DFT results

| crystal | symmetry | system | functional | result |
|---|---|---|---|---|
| shandite-type Ni<sub>3</sub>Pb<sub>2</sub>Se<sub>2</sub> | - | - | r2SCAN | mean Bader charge (Ni) 0.07 e; mean Bader charge (Pb) 0.54 e; mean Bader charge (Se) -0.65 e |
| cubic GaSe<sub>8</sub>V<sub>4</sub> | - | - | r2SCAN | log moment slope with log volume 0.46; hydrostatic bulk modulus 69.2 GPa |
| Br<sub>3</sub>La<sub>6</sub>Si<sub>7</sub> | Pmmn | - | r2SCAN | shear modulus 34.7 GPa; Young's modulus 87.3 GPa; Poisson ratio 0.26; density 5.02 g/cm³; hydrostatic bulk modulus 60.0 GPa; universal anisotropy index 0.15 |
| CuIn | C2/m | - | r2SCAN | width of hyperbolic range 0.00 eV; mean interband ε2 from 800 to 2500 nm 44 |
| C9H15CoNO7P2 | Cc | - | r2SCAN+rVV10 | energy above hull 136 meV/atom; cohesive energy 4.71 eV/atom; density 1.97 g/cm³ |
| KLiSiP2 | C2/m | - | r2SCAN | electron density of states mass 1.0 m_e; effective density of conduction states at 300 K 2.6e+19 per cm³; distance to the next conduction band 0.51 eV; hole mass 0.70 m_e; hole density of states mass 1.9 m_e; effective density of valence states at 300 K 6.4e+19 per cm³ |
| Au<sub>2</sub>BaMg<sub>2</sub>Sn<sub>2</sub> | R-3m | - | r2SCAN | quadrupole coupling size (Mg) 4.59 MHz; highest NQR line (Mg) 1.38 MHz; field gradient Vzz (Sn) -4.99 ×10²¹ V/m²; field gradient's asymmetry (Sn) 0.00 |
| Cu<sub>2</sub>Hf<sub>2</sub>Ni<sub>3</sub> | C2/m | - | r2SCAN | absorption of a small sphere in water (400 to 700 nm) 17 μm²/μm³; absorption of a small sphere in water (700 to 1350 nm) 4.6 μm²/μm³ |
| PaScSe<sub>4</sub> | C2/m | - | r2SCAN+rVV10 | mean Bader charge (Sc) 1.80 e; mean Bader charge (Pa) 2.16 e; mean Bader charge (Se) -0.99 e |
| LaMgPt<sub>4</sub> | F-43m | - | r2SCAN | bulk modulus 163 GPa |
| PtRu<sub>2</sub>W | P4/mmm | 99Ru Mössbauer spectrum | r2SCAN | isomer shift against Ru metal (Ru) -0.12 mm/s; quadrupole coupling (Ru) 0.17 mm/s; field gradient Vzz (Ru) 2.18 ×10²¹ V/m²; field gradient's asymmetry (Ru) 0.27 |
| CuLaMg<sub>2</sub>Se<sub>4</sub> | Cmcm | - | r2SCAN | mean Bader basin volume (La) 21.8 Å³; mean Bader basin volume (Cu) 13.5 Å³; mean Bader basin volume (Mg) 6.2 Å³; mean Bader basin volume (Se) 32.3 Å³ |
| K2CuP2O7 | Pnma | - | r2SCAN | hole mass (along b) 15 m_e |
| Cu<sub>2</sub>GdLuO<sub>2</sub>Te<sub>2</sub> | P4mm | - | r2SCAN | field gradient Vzz (O) -0.83 ×10²¹ V/m²; field gradient's asymmetry (O) 0.33; quadrupole coupling size (O) 0.512 MHz; highest NQR line (O) 0.151 MHz |
| Nb4SiSe8 | R3m | - | r2SCAN | electron mass (in the ab plane) 0.93 m_e; electron mass (along c) 1.1 m_e |
| MoW<sub>3</sub> | Cmcm | - | r2SCAN | elastic constant (C11) 542 GPa; elastic constant (C12) 193 GPa; elastic constant (C13) 193 GPa; elastic constant (C22) 507 GPa; elastic constant (C23) 226 GPa; elastic constant (C33) 507 GPa |